Simulation summary

| compound | space group | method | remark | result |
|---|---|---|---|---|
| monoclinic Bi3PSe3 | P21/m, #11 | HSE | - | theoretical least direct gap 0.86 eV; theoretical band gap with spin-orbit coupling 0.21 eV; theoretical least direct gap with spin-orbit coupling 0.21 eV |
| trigonal TmPbRbCl6 | P312, #149 | r2SCAN+rVV10 | 4f levels left out | theoretical least direct gap 5.02 eV |
| triclinic MoGdO4Br | P-1, #2 | HSE | - | theoretical least direct gap 3.21 eV |
| triclinic TcKH2Br8 | P-1, #2 | HSE | - | theoretical least direct gap 1.40 eV |
| cubic MnMgCs2Cl6 | Fm-3m, #225 | HSE | - | theoretical least direct gap 5.13 eV |
| monoclinic SrRb2P2O6 | C2/m, #12 | HSE | - | theoretical least direct gap 6.79 eV; theoretical band gap with spin-orbit coupling 6.19 eV |
| monoclinic PuLaNa2O6 | P21/c, #14 | HSE | - | theoretical least direct gap 3.33 eV |
| In2VBr6 | R3 | HSE | - | theoretical least direct gap 2.68 eV |
| tetragonal PbBaF4 | P4/mmm, #123 | HSE | - | theoretical least direct gap 6.39 eV; theoretical band gap with spin-orbit coupling 4.99 eV; theoretical least direct gap with spin-orbit coupling 6.06 eV |
| monoclinic MoMgF5 | C2/c, #15 | HSE | - | theoretical least direct gap 4.02 eV |
| triclinic C14H24Cu2O18 | P-1, #2 | HSE | - | theoretical least direct gap 3.60 eV |
| tetragonal MnFr2Br5 | I4mm, #107 | HSE | - | theoretical least direct gap 1.60 eV; theoretical band gap with spin-orbit coupling 1.17 eV |
| cubic NbRb3Se4 | I-43m, #217 | HSE | - | theoretical least direct gap 2.61 eV; theoretical band gap with spin-orbit coupling 2.54 eV |
| orthorhombic CuCs2As | Cmcm, #63 | HSE | - | theoretical least direct gap 1.88 eV; theoretical band gap with spin-orbit coupling 1.66 eV |
| monoclinic C10H8CdN6Se2 | P21/c, #14 | HSE | - | theoretical least direct gap 3.62 eV; theoretical band gap with spin-orbit coupling 3.57 eV |
| LiSrLaTi3O9 | P3m1 | r²SCAN | - | theoretical least direct gap 2.74 eV |
| C5H3ClCuNS | P21/c | HSE | - | theoretical least direct gap 2.27 eV; theoretical band gap with spin-orbit coupling 2.26 eV |
| trigonal Cd2TeSe | P3m1, #156 | HSE | - | theoretical least direct gap 1.07 eV; theoretical band gap with spin-orbit coupling 0.78 eV; theoretical least direct gap with spin-orbit coupling 0.78 eV |
| KHg2PdBr8 | P-1 | HSE | - | theoretical least direct gap 1.59 eV |
| Sr2ErPaBi4 | P2/m | HSE | 4f levels left out | theoretical least direct gap 0.43 eV |
| hexagonal Al2AuCuO4 | P-6m2, #187 | HSE | - | theoretical least direct gap 2.83 eV; theoretical band gap with spin-orbit coupling 2.12 eV; theoretical least direct gap with spin-orbit coupling 2.50 eV |
| monoclinic Al2MnI4Br4 | C2/m, #12 | HSE | - | theoretical least direct gap 4.01 eV; theoretical band gap with spin-orbit coupling 3.82 eV |
| Tl2Pb2IrO6 | P-1 | HSE | - | theoretical least direct gap 0.68 eV |
| MnH2P4O12 | P21/c | HSE | - | theoretical least direct gap 5.85 eV |